DFT results

1. Ba₂YOsO₆ (space group Fm-3m): r²SCAN vibrational free energy (50 K) 54 meV/atom, vibrational free energy (100 K) 52 meV/atom, vibrational free energy (200 K) 39 meV/atom, vibrational free energy (298 K) 17 meV/atom, vibrational free energy (600 K) -88 meV/atom, vibrational free energy (1000 K) -283 meV/atom
2. AgMgGaSe₃ (space group Cm): r2SCAN+SOC (remark: The undoped crystal's own electrons and holes change the coefficient by 10 μV/K or more up to 10¹⁹ per cm³ at 900 K, and the second set's often at heavier doping and lower temperature too. Those values hang on the gap, and on giving electrons and holes the same relaxation time. r2SCAN usually makes a gap too narrow. HSE06 gives these bands a gap of 1.30 eV) undoped conductivity over relaxation time (best conducting, 600 K) 0.0053 ×10¹⁸ per Ω m s, undoped conductivity over relaxation time (best conducting, 900 K) 0.11 ×10¹⁸ per Ω m s, undoped conductivity over relaxation time (second, 600 K) 0.0026 ×10¹⁸ per Ω m s, undoped conductivity over relaxation time (second, 900 K) 0.053 ×10¹⁸ per Ω m s, undoped conductivity over relaxation time (third, 600 K) 0.0021 ×10¹⁸ per Ω m s, undoped conductivity over relaxation time (third, 900 K) 0.041 ×10¹⁸ per Ω m s
3. scheelite holmium orthovanadate: r²SCAN rms displacement along one axis at 0 K (Ho) 0.030 Å, rms displacement along one axis at 0 K (V) 0.036 Å, rms displacement along one axis at 0 K (O) 0.056 Å
4. full-Heusler Sr₂AuBi: r2SCAN+rVV10 vibrational free energy (50 K) 11 meV/atom, vibrational free energy (100 K) 0.0 meV/atom, vibrational free energy (200 K) -38 meV/atom, vibrational free energy (298 K) -88 meV/atom, vibrational free energy (600 K) -286 meV/atom, vibrational free energy (1000 K) -609 meV/atom
5. BiAsTeSe₂ (space group R3m): r2SCAN+SOC (remark: The undoped crystal's own electrons and holes change the coefficient by 10 μV/K or more up to 10¹⁸ per cm³ at 300 K, up to 10¹⁹ at 600 K and up to 10²⁰ at 900 K, and the second set's often at heavier doping and lower temperature too. Those values, of which some even have their sign reversed, hang on the gap, and on giving electrons and holes the same relaxation time. r2SCAN usually makes a gap too narrow. HSE06 gives these bands a gap of 0.24 eV) undoped carriers of each sign (300 K) 1.6e+17 per cm³, undoped carriers of each sign (600 K) 2.6e+18 per cm³, undoped carriers of each sign (900 K) 1.2e+19 per cm³
6. ZnMn3O7 (space group R-3), at 300 K: r2SCAN+U lattice thermal conductivity 26 W/(m K), isotopically pure lattice thermal conductivity 27 W/(m K), lattice thermal conductivity in 100 nm grains 11 W/(m K), lattice thermal diffusivity 9.6 mm²/s, isochoric heat capacity 2.72 MJ/(m³ K), heat capacity weighted anharmonic linewidth percent of frequency 0.73
7. LaMnCrO₆ (space group P-31c): r2SCAN+U and HSE06 electronic permittivity 6.09, ionic permittivity 22.8, refractive index 2.47, birefringence 0.437, reflectance below the gap 0.179, electronic polarisability 16.5 Å³ per formula unit
8. C₁₂H₁₀MnN₄O₁₀ (space group C2/c): r2SCAN+rVV10 highest phonon frequency 3195 cm-1, highest longitudinal phonon frequency at gamma 3195 cm-1, mean phonon frequency 945 cm-1, Debye temperature of the mean phonon frequency 1812 K, widest phonon gap 399 cm-1, zero point energy 175.7 meV/atom
9. Cs₂NaTlF₆ (space group Fm-3m), at 300 K: r²SCAN lattice thermal conductivity 1.0 W/(m K), isotopically pure lattice thermal conductivity 1.0 W/(m K), lattice thermal conductivity in 100 nm grains 0.87 W/(m K), lattice thermal diffusivity 0.48 mm²/s, isochoric heat capacity 2.11 MJ/(m³ K), heat capacity weighted anharmonic linewidth percent of frequency 7.7
10. Bi(TeO₃)F (space group Pca2₁): r²SCAN (remark: signs depend on the cell's orientation) Pockels coefficient (r13) -12.2 pm/V, Pockels coefficient (r23) 5.94 pm/V, Pockels coefficient (r33) 5.40 pm/V, Pockels coefficient (r51) -3.19 pm/V, Pockels coefficient (r42) -1.50 pm/V
11. elpasolite K₂NaYF₆, conduction electrons: r2SCAN+SOC Seebeck coefficient at 600 K (doping 1e+18 per cm³) -509 μV/K, Seebeck coefficient at 600 K (doping 1e+19 per cm³) -313 μV/K, Seebeck coefficient at 600 K (doping 1e+20 per cm³) -135 μV/K
12. Ba6HfO8 (space group Fm-3m): r²SCAN electronic permittivity 3.65, ionic permittivity 19.6, refractive index 1.91, birefringence 0.000, reflectance below the gap 0.098, electronic polarisability 34.9 Å³ per formula unit
13. defect chalcopyrite cadmium gallium telluride (space group I-4): r2SCAN and r2SCAN+rVV10 (remark: signs depend on the cell's orientation) ions' part of the Pockels coefficient (r41) -0.76 pm/V, ions' part of the Pockels coefficient (r63) 0.09 pm/V, ions' part of the Pockels coefficient (r51) 0.16 pm/V, ions' part of the Pockels coefficient (r13) 0.11 pm/V
14. Tl₂TeBr₆ (space group P4/mnc), conduction electrons: r2SCAN+SOC Seebeck coefficient at 900 K (doping 1e+18 per cm³) -674 μV/K, Seebeck coefficient at 900 K (doping 1e+19 per cm³) -476 μV/K, Seebeck coefficient at 900 K (doping 1e+20 per cm³) -282 μV/K, Seebeck coefficient at 900 K (doping 1e+21 per cm³) -103 μV/K
15. C₈H₁₀FeO₄ (space group P-1): r2SCAN+rVV10 highest phonon frequency 3072 cm-1, mean phonon frequency 1139 cm-1, Debye temperature of the mean phonon frequency 2184 K, widest phonon gap 1403 cm-1, zero point energy 211.8 meV/atom, isochoric specific heat at 298 K 0.912 J/(g K)
16. tellurium trioxide (TeO₃) (space group Pnna): r²SCAN energy of formation -0.89 eV per atom [experimental value: TeO3 (R-3c): formation enthalpy -348 kJ/mol (298 K)]